We ran HSE06@PBE on Al$_2$GaAs$_3$ (100) (space group I$\bar{4}$m2, no. 119) (8.0 Å film) and found that its EA is 3.89 eV.
When a cobalt dopant on an iron site (Co$_\text{Fe}$) in pyrite iron(II) disulfide (1 in 8) is calculated with RPBE (remark: doubtful: it includes the strain energy of another functional's geometry), the energy of substitution is 0.39 eV.
We ran HSEsol on Ba$_3$NP (space group Pm$\bar{3}$m, no. 221) and found that its theoretical E$_{gap}$ is 0.68 eV.
We ran DFT (PBE) on BaSrTi$_2$O$_6$ (BST50) (space group I4mm, no. 107) and found that its E$_{form}$ is -3.14 eV per atom.
When hexagonal lanthanum oxysulfide (11$\bar{2}$0) (4.1 Å film) is calculated with optB86b-vdW, the valence band maximum below the vacuum level is 4.77 eV.
We ran DFT (PBE) on a vanadium dopant on a zirconium site in MoZrS$_3$Te (space group P3m1, no. 156) (1 in 4) and found that its electronic density of states near the Fermi level (within about 0.4 eV) is 0.373 states/eV per atom, its DOS spin polarization near E$_F$ is 10.19 %, its total spin magnetic moment of the cell is 2.727 μ_B and its maximum spin magnetic moment on a single atom is 1.851 μ_B.
When a freestanding sheet of Sn$_2$TiS$_6$ (space group C2/m, no. 12) (2 layers) is calculated with PBE+D3(BJ), the cleavage energy E$_{cl}$ is 0.37 J/m^2.
We ran DFT (PBEsol) on GaIn$_4$P$_3$As$_2$ (space group R3m, no. 160) (remark: without LO-TO splitting) and found that its maximum zone-center phonon frequency (no LO-TO splitting) is 327 cm-1.
We ran DFT (PBEsol) on a freestanding sheet of SnTiZr$_2$S$_8$ and found that its electron effective mass m* is 0.39 m₀.
We ran MACE-MPA-0+D3(BJ) (machine-learned potential) on GaP$_3$O$_9$ (gallium metaphosphate) (space group Cc, no. 9) and found that its volume is 12.2 Å^3/atom.
When Al$_2$In$_3$P$_5$ (space group Imm2, no. 44) is calculated with GFN1-xTB (tight binding), the B$_0$ is 69 GPa.
When SnGe$_2$N$_4$ (space group P2$_1$/m, no. 11) is calculated with SevenNet-l3i5 (machine-learned potential), the modulus of rigidity (Hill average) is 50.71 GPa and the Hill Young's modulus E$_H$ is 136.3 GPa.
When BiSbNb2Cl16 (space group C2) is calculated with PBE+D3(BJ), the electron effective mass m* is 2.34 m₀.
We ran HSE06 hybrid DFT on α-lithium aluminum oxide (11$\bar{2}$0) (12.7 Å film) and found that its valence band maximum below the vacuum level is 7.03 eV.
We ran PBE+D3(BJ) on TiHfSe$_4$ (space group C2/m, no. 12) and found that its E$_{form}$ is -1.21 eV per atom.
We ran DFT (PBEsol) on the (001) surface of Pt (space group Fm-3m) (7.8 Å film) and found that its work function Φ is 5.78 eV. Experimentally, Pt (Fm-3m) has a work function of 5.65 eV (thermionic).